Calculated properties

When alpha-quartz germanium(IV) oxide is calculated with PBE, the formation energy is -1.61 eV/atom. Measurements on it find a formation enthalpy of -132.2 kcal/mol, or -1.911 eV/atom (hexagonal, 298 K).

We ran r2SCAN+D3(BJ) on trigonal SnGeSSe3 (P3m1) and found that its volume is 23.8 Å³ per atom.

When monoclinic Li5FeTi6O16 (Pm) is calculated with PBE+U, the max. atomic spin moment ms is 4.240 Bohr magnetons.

We ran PBEsol on tetragonal YSi2TaO8 (I-4m2) and found that its ΘD (elastic) is 620.8 K.